With r2SCAN+rVV10, we obtain for 1-hexyne adsorbed on a-SiO$_2$ with an OH site density of 4.1 sites/nm² (lateral cell area: 1.45 nm²) (remark: not checked against measurements; one patch of a glass that a learned potential made; the slab has a lower form) an adsorption energy of the intact molecule, negative when bound of -0.96 eV.
With optB88-vdW//r2SCAN+rVV10, we obtain for tetrakis(dimethylamido)hafnium adsorbed on a full inhibitor layer of butylamine (bound by BuNH2 → C4H10N* + ½ H2; 6.1 per nm²), less one molecule per cell, on bare tungsten(110) (lateral cell area: 1.48 nm²) (remark: not checked against measurements) an adsorption energy of the intact molecule, negative when bound of -0.83 eV.
Calculations on HfCl4 adsorbed on a full inhibitor layer of butanal (bound by butanal → C4H8O*; 0.9 per nm²) on a-Si$_3$N$_4$ surface bearing 4.3 NH$_2$ groups and 4.3 NH groups per nm² (lateral cell area: 1.16 nm²) with HSE06-D3(BJ)//r2SCAN+rVV10 (remark: not checked against measurements; one patch of a glass that a learned potential made; the slab has a lower form) yield an adsorption energy of the intact molecule, negative when bound of -2.16 eV.
Calculations on bis(diethylamino)silane adsorbed on a full inhibitor layer of (dimethylamino)trimethylsilane (bound by SiMe3(NMe2) → SiC5H14N* + ½ H2; 1.9 per nm²), less one molecule per cell, on bare ruthenium(0001) (lateral cell area: 1.57 nm²) with r2SCAN+rVV10 (remark: not checked against measurements; the inhibitors move aside, over an unknown barrier) yield an adsorption energy of the intact molecule, negative when bound of -3.85 eV.